monoclinic MgTaO in Cm, spin-unpolarized / DFT-r2SCAN / heat of formation -1.9 eV/atom